{"compound": "Cu₃Cr₄S₈", "space_group": "R3m", "method": "r2SCAN", "mean atomic volume [A^3/atom]": 17.0}
{"compound": "C₁₁H₁₆Cl₂N₂OPdS", "space_group": "P1̄", "method": "r2SCAN+rVV10 shifted to the HSE06 gap", "refractive index at 589 nm for light polarized at 9° to b": 1.75, "index of refraction at 589 nm along a principal axis tilted 50° from a": 1.94, "n(589 nm) at 25° from c": 1.96}
{"compound": "CrIrF₆", "space_group": "R3̄", "method": "HSE06", "theoretical energy gap [eV]": 3.50}
{"compound": "La₂MgMnC", "space_group": "P4/mmm", "method": "r2SCAN", "ΔHf [eV atom⁻¹]": -0.14}
{"compound": "Ca₂Cu₃AuAl₄", "space_group": "P4̄m2", "method": "r2SCAN", "ΔHf [eV atom⁻¹]": -0.37}
{"compound": "Ca₃Te₂", "space_group": "R3̄m", "method": "r2SCAN+rVV10", "ΔHf [eV atom⁻¹]": -1.44}
{"compound": "Ca₃AgZn", "space_group": "P2₁/m", "method": "r2SCAN", "elastic tensor component C44 [GPa]": 17.0, "elastic tensor component C55 [GPa]": 12.7, "elastic tensor component C66 [GPa]": 21.1, "elastic tensor component C15 [GPa]": -0.2, "elastic tensor component C25 [GPa]": 4.3, "elastic tensor component C35 [GPa]": -4.2}
{"compound": "NaCaBeF5", "space_group": "C2/c", "method": "r2SCAN", "effective mass of electrons [m0]": 0.63}
{"compound": "Ba3Sc2S6", "space_group": "I4/mmm", "method": "r2SCAN+rVV10", "G [GPa]": 26.0, "Young's modulus [GPa]": 67.3, "Poisson ratio (ν)": 0.29, "calculated density [g/cm^3]": 3.83, "B [GPa]": 54.4, "universal elastic anisotropy index": 0.53}
{"compound": "neodymium iodate (Nd(IO₃)₃)", "space_group": "P2₁/c", "method": "HSE06", "remark": "4f levels left out", "theoretical energy gap [eV]": 4.91}
{"compound": "Ca₂LaSi₄", "space_group": "Immm", "method": "r2SCAN", "Im ε_inter at ħω = 0.5 eV": 27, "Im ε_inter at ħω = 0.75 eV": 28, "Im ε_inter at ħω = 1 eV": 27, "Im ε_inter at ħω = 1.25 eV": 19, "Im ε_inter at ħω = 1.5 eV": 12, "Im ε_inter at ħω = 2 eV": 9.0}
{"compound": "Rb₂PaO₄", "space_group": "I4/mmm", "method": "r2SCAN", "N(EF) with SOC [per eV per atom]": 0.46}